Simulation summary

DFT (r2SCAN) run on amorphous In-Zn oxide (In:Zn = 5:1), In atom (bonded to 6 O; 2.90 Å from the defect) at interstitial H (charge +1; as a hydroxyl; nearest metals In at 2.7 Å, Zn at 2.7 Å, In at 2.8 Å, In at 2.9 Å and In at 3.2 Å) (remark: such values missed their lab check, which had only other elements; a learned potential made the glass; includes a lasting rearrangement of the glass) finished: indium-115 quadrupolar coupling C_Q = -248 MHz, electric-field-gradient (EFG) asymmetry η = 0.57
LAK on r2SCAN geometries run on amorphous indium gallium oxide with an atomic In:Ga ratio of 2:1, In atom (bonded to 5 O; 2.66 Å from the defect) at an O vacancy with one H 4.4 Å away (charge +1; as H on metal; the missing O was bonded to 1 In and 2 Ga; the metals nearest to the vacant site are Ga at 2.1 Å, Ga at 2.5 Å, In at 2.7 Å, In at 3.1 Å and Ga at 3.2 Å) (remark: such values missed their lab check, which had only other elements; a learned potential made the glass) finished: indium-115 quadrupolar coupling C_Q = 187 MHz